## gaseous MgPh2⁻, doublet, anion of: diphenylmagnesium
ωB97X-D3(BJ) results
net Hirshfeld charge on the Mg atom: 0.10 e
Hirshfeld charge on each phenyl ligand: -0.55 e
spin population (Hirshfeld) of the magnesium atom: 0.81
Hirshfeld spin population on each phenyl ligand: 0.10